BEEF-vdW on rev-vdW-DF2 geometries run on clean Al(111), ordered monolayer of the thiol C4H10S (R-SH → RS* + ½ H2, R = butyl), grafting density 4.15 molecules/nm², 2 per simulation cell (remark: this kind of calculation missed its lab check; such changes were mostly too negative; a thicker slab binds a little more weakly) finished: work function shift relative to the uncoated surface = -0.77 eV
BEEF-vdW on rev-vdW-DF2 geometries run on diamond(111):H at full coverage (one H per topmost C atom), ordered monolayer of the alkyne C20H38 (C-H* + R-C≡CH → C-CH=CHR*, R = octadecyl), grafting density 3.65 molecules/nm², 1 per simulation cell (remark: this kind of calculation missed its lab check; such changes were mostly too negative) finished: work function shift ΔΦ on coating (vacuum-level step, excluding band bending) = -0.45 eV